DFT results

When a Zn atom (bonded to 4 O; 2.55 Å from the defect) at interstitial H (charge +1; as a hydroxyl; nearest metals Zn at 2.4 Å, Zn at 2.5 Å, Zn at 2.6 Å, Ga at 2.9 Å and Zn at 3.2 Å) in amorphous In-Ga-Zn oxide (In:Ga:Zn = 2:1:3) is calculated with r²SCAN (remark: such values missed their lab check; a learned potential made the glass; includes a lasting rearrangement of the glass), the QCC C_Q for Zn-67 is 11.3 MHz and the asymmetry parameter η of the electric field gradient tensor is 0.74.

We ran HSE06 on r2SCAN geometries on a Zn atom (bonded to 4 O at 1.89 to 2.09 Å) in In-Ga-Zn oxide (amorphous, 2:1:2 metal atomic ratio) (defect-free, quenched sample 6) (remark: such values missed their lab check; a learned potential made the glass) and found that its QCC C_Q for Zn-67 is 21.8 MHz.

When a Zn atom (bonded to 5 O; 3.84 Å from the defect) at interstitial H (charge -1; as H on metal; nearest metals In at 1.8 Å, Zn at 1.9 Å, Zn at 2.5 Å, Zn at 3.0 Å and Zn at 3.0 Å) in amorphous In-Ga-Zn oxide (In:Ga:Zn = 1:3:6) is calculated with HSE06 on r2SCAN geometries (remark: such values missed their lab check; a learned potential made the glass; usually not the lowest form at this charge), the QCC C_Q for Zn-67 is -6.8 MHz.

When a Zn atom (bonded to 4 O at 1.92 to 1.98 Å) in In-Zn-O in the amorphous phase (In:Zn at. ratio 1:5) (defect-free, quenched sample 6) is calculated with HSE06 on r2SCAN geometries (remark: such values missed their lab check; a learned potential made the glass), the QCC C_Q for Zn-67 is -8.5 MHz.

When a Zn atom (bonded to 4 O; 2.99 Å from the defect) at interstitial H (charge -1; as H on metal; nearest metals Zn at 1.7 Å, Zn at 1.8 Å, Zn at 2.4 Å, Zn at 3.0 Å and Zn at 3.3 Å) in amorphous In-Zn oxide (In:Zn = 1:3) is calculated with LAK on r2SCAN geometries (remark: such values missed their lab check; a learned potential made the glass; it may ionize in a larger cell; usually not the lowest form at this charge), the QCC C_Q for Zn-67 is -23.3 MHz.

We ran r²SCAN on a Zn atom (bonded to 4 O at 1.91 to 1.95 Å) in amorphous In-Zn oxide (In:Zn = 1:2) (defect-free, quenched sample 5) (remark: such values missed their lab check; a learned potential made the glass) and found that its QCC C_Q for Zn-67 is 12.2 MHz and its asymmetry parameter η of the electric field gradient tensor is 0.81.

We ran r²SCAN on a Zn atom (bonded to 4 O; 2.99 Å from the defect) at an O vacancy holding one H (charge +1; as H on metal; the missing O was bonded to 2 Ga and 1 Zn; nearest metals Ga at 1.7 Å, Zn at 2.0 Å, Ga at 2.9 Å, Zn at 3.1 Å and Ga at 3.4 Å) in amorphous Ga-Zn oxide (Ga:Zn = 1:5) (remark: such values missed their lab check; a learned potential made the glass) and found that its QCC C_Q for Zn-67 is 47.0 MHz and its asymmetry parameter η of the electric field gradient tensor is 0.38.

When a Zn atom (with a share of the trapped electrons; neighbours O at 1.97, 1.99 and 2.05 Å; nearest metal Ga at 2.34 Å; 2.59 Å from the defect) at interstitial H (charge -1; as a hydroxyl; nearest metals Zn at 2.5 Å, Zn at 2.6 Å, Zn at 3.0 Å, Ga at 3.0 Å and Zn at 3.2 Å) in amorphous Ga-Zn oxide (Ga:Zn = 1:1) is calculated with r²SCAN (remark: such values missed their lab check; a learned potential made the glass; metals trap two of the electrons), the QCC C_Q for Zn-67 is -27.4 MHz and the asymmetry parameter η of the electric field gradient tensor is 0.40.

We ran r²SCAN on a Zn atom (neighbours O at 1.95, 1.98 and 2.03 Å; H at 1.63 Å; nearest metal Zn at 3.07 Å; 1.63 Å from the defect) at an O vacancy holding one H (charge -1; as H on metal; the missing O was bonded to 1 Ga and 3 Zn; nearest metals Zn at 1.8 Å, Zn at 1.9 Å, Ga at 2.3 Å, Zn at 2.4 Å and Zn at 3.3 Å) in Ga-Zn-O in the amorphous phase (Ga:Zn at. ratio 1:2) (remark: such values missed their lab check; a learned potential made the glass; metals trap two of the electrons, and in HSE06 such forms are almost never as stable as charge +1; includes a lasting rearrangement of the glass; the sign means little, as η is near 1) and found that its QCC C_Q for Zn-67 is 15.5 MHz and its asymmetry parameter η of the electric field gradient tensor is 0.92.

We ran HSE06 on r2SCAN geometries on a Zn atom (bonded to 4 O; 3.78 Å from the defect) at an O vacancy holding one H (charge +1; as H on metal; the missing O was bonded to 1 In and 3 Zn; nearest metals Zn at 1.8 Å, Zn at 1.8 Å, Zn at 2.0 Å, In at 2.4 Å and Ga at 3.6 Å) in In-Ga-Zn oxide (amorphous, 1:1:4 metal atomic ratio) (remark: such values missed their lab check; a learned potential made the glass) and found that its QCC C_Q for Zn-67 is -23.3 MHz.

We ran LAK on r2SCAN geometries on a Zn atom (bonded to 4 O; 3.92 Å from the defect) at an O vacancy (charge 0; the missing O was bonded to 2 In and 1 Ga; nearest metals Zn at 1.5 Å, Ga at 1.8 Å, In at 2.2 Å, In at 2.4 Å and In at 3.7 Å) in In-Ga-Zn oxide (amorphous, 1:2:1 metal atomic ratio) (remark: such values missed their lab check; a learned potential made the glass) and found that its QCC C_Q for Zn-67 is 17.3 MHz.

When a Zn atom (bonded to 4 O; 3.95 Å from the defect) at interstitial H (charge -1; as a hydroxyl; nearest metals In at 2.2 Å, Zn at 2.3 Å, Zn at 2.3 Å, Zn at 2.5 Å and Zn at 2.8 Å) in In-Zn-O in the amorphous phase (In:Zn at. ratio 1:1) is calculated with HSE06 on r2SCAN geometries (remark: such values missed their lab check; a learned potential made the glass; it may ionize in a larger cell; metals trap two of the electrons, and in HSE06 such forms are almost never as stable as charge +1), the QCC C_Q for Zn-67 is 33.1 MHz.

When a Zn atom (bonded to 4 O; to 5 O without the defect; 2.73 Å from the defect) at interstitial H (charge +1; as a hydroxyl; nearest metals Ga at 2.4 Å, In at 2.6 Å, Zn at 2.7 Å, Ga at 2.9 Å and Zn at 3.4 Å) in a-InGaZnO4 (low density, 5.24 g/cc) is calculated with HSE06 on r2SCAN geometries (remark: such values missed their lab check; a learned potential made the glass), the QCC C_Q for Zn-67 is 14.9 MHz.

When a Zn atom (bonded to 5 O at 1.99 to 2.20 Å) in Ga-Zn-O in the amorphous phase (Ga:Zn at. ratio 2:1) (defect-free, quenched sample 5) is calculated with HSE06 on r2SCAN geometries (remark: such values missed their lab check; a learned potential made the glass), the QCC C_Q for Zn-67 is -11.6 MHz.

When a Zn atom (bonded to 6 O; 3.52 Å from the defect) at an O vacancy holding one H (charge +1; as H on metal; the missing O was bonded to 2 In and 2 Zn; nearest metals Zn at 1.7 Å, Zn at 1.8 Å, In at 2.5 Å, In at 2.7 Å and Zn at 3.6 Å) in In-Ga-Zn oxide (amorphous, 3:1:1 metal atomic ratio) is calculated with HSE06 on r2SCAN geometries (remark: such values missed their lab check; a learned potential made the glass), the QCC C_Q for Zn-67 is 15.6 MHz.

We ran LAK on r2SCAN geometries on a Zn atom (bonded to 4 O; 3.23 Å from the defect) at an O vacancy (charge 0; the missing O was bonded to 3 In and 1 Zn; nearest metals Zn at 1.6 Å, In at 2.1 Å, In at 2.3 Å, In at 2.8 Å and In at 2.9 Å) in amorphous In-Ga-Zn oxide (In:Ga:Zn = 5:1:6) (remark: such values missed their lab check; a learned potential made the glass; the sign means little, as η is near 1) and found that its QCC C_Q for Zn-67 is 17.5 MHz.